Calculated properties

Q: What does r2SCAN give for an In atom (bonded to 5 O at 2.06 to 2.24 Å) in amorphous InGaZnO4 quenched at 270 K/ps (quenched sample no. 8, free of defects) (remark: such values missed their lab check, which had only other elements; a learned potential made the glass; the sign means little, as η is near 1)?
A: The C_Q(¹¹⁵In) is 95 MHz and the EFG asymmetry parameter η is 0.98.